Task: estimate the HSE06 result for a neutral N vacancy (site 3 of 7) in AsGa$_7$InN$_7$ (#6) (32-atom supercell, elemental reference states) (remark: doubtful: it includes the strain energy of another functional's geometry).
Answer: formation energy 1.93 eV

Task: estimate the PBEsol result for Co$_3$Ru$_5$ (#156).
Answer: lattice constant a 2.641 Å and lattice constant c 16.32 Å